Formula  Case  Functional  Remark  Result
H/Ge(111)  reaction PH3(g) + H* → PH2* + H2(g) (exchange with a surface group; the two bonds swap partners) at a surface Ge atom, 1.25 nm² cell  transition-state theory on RPBE//r2SCAN+rVV10  not checked against measurements  log10 of the rate of crossing the barrier in s⁻¹ (from the gas at 1 Torr, per free site, 300 °C) -15.5; log10 of the rate of crossing the barrier in s⁻¹ (from the gas at 1 Torr, per free site, 400 °C) -12.7; log10 of the rate of crossing the barrier in s⁻¹ (from the gas at 1 Torr, per free site, 500 °C) -10.6
chlorine-passivated Si(100)-2×1 surface with one chlorine atom on each dimer atom  etch step (*Si)2(*SiCl)Si• + NF3(g) → (*Si)2(*SiCl)SiF + NF2(g) (the dangling bond taking F from NF3), 1.18 nm² cell  transition-state theory on HSE06-D3(BJ)//r2SCAN+rVV10 with a ωB97M-V cluster correction  r2SCAN+rVV10 missed its lab check on barriers; semilocal DFT tends to lower or remove radicals' barriers  log10 of the rate of crossing the barrier in s⁻¹ (from the gas at 1 Torr, per free site, 25 °C) -1.7; log10 of the rate of crossing the barrier in s⁻¹ (from the gas at 1 Torr, per free site, 250 °C) 0.2; log10 of the rate of crossing the barrier in s⁻¹ (from the gas at 1 Torr, per free site, 600 °C) 1.5; log10 of the rate constant of crossing the barrier in s⁻¹ (from the adsorbed state, 25 °C) 6.8
tetragonal α-cristobalite SiO2(101) slab covered by 2.4 OSi(CH3)3 and 2.4 OH per nm²  etch step (*O)Si(CH3)3 + FNO(g) → (*O)SiF(CH3)2 + CH3(NO)(g) (FNO replacing CH3), 1.63 nm² cell  transition-state theory on HSE06-D3(BJ)//r2SCAN+rVV10  r2SCAN+rVV10 missed its lab check on barriers; a lower path may exist  log10 of the rate of crossing the barrier in s⁻¹ (from the gas at 1 Torr, per free site, 25 °C) -24.3; log10 of the rate of crossing the barrier in s⁻¹ (from the gas at 1 Torr, per free site, 250 °C) -13.7; log10 of the rate of crossing the barrier in s⁻¹ (from the gas at 1 Torr, per free site, 600 °C) -7.8; log10 of the rate constant of crossing the barrier in s⁻¹ (from the adsorbed state, 25 °C) -15.4
H-covered Si(001)-2×1  reaction Si3H8(g) + H* → Si2H5* + SiH4(g) (exchange with a surface group; the molecule's Si atom gives one of its own H atoms to the leaving group, and takes the surface's) at a surface Ge atom next to Si, 2.36 nm² cell  transition-state theory on ωB97M-V//r2SCAN+rVV10  not checked against measurements  log10 of the rate of crossing the barrier in s⁻¹ (from the gas at 1 Torr, per free site, 400 °C) -8.3; log10 of the rate of crossing the barrier in s⁻¹ (from the gas at 1 Torr, per free site, 600 °C) -6.0; log10 of the rate of crossing the barrier in s⁻¹ (from the gas at 1 Torr, per free site, 800 °C) -4.5; log10 of the rate of crossing the barrier in s⁻¹ (from the gas at 1 Torr, per free site, 1000 °C) -3.5; log10 of the rate constant of crossing the barrier in s⁻¹ (from the adsorbed state, 400 °C) -0.5; log10 of the rate constant of crossing the barrier in s⁻¹ (from the adsorbed state, 600 °C) 2.6